Calculated properties

When Pt3SO5 (R3) is calculated with LDA (remark: doubtful: it includes the strain energy of another functional's geometry), the E_mix (ref. PtO2 and PtS2, both P-3m1) is 35.38 meV per atom.

When Pt3S4O2 (R3) is calculated with LDA (remark: doubtful: it includes the strain energy of another functional's geometry), the E_mix (ref. PtO2 and PtS2, both P-3m1) is 55.91 meV per atom.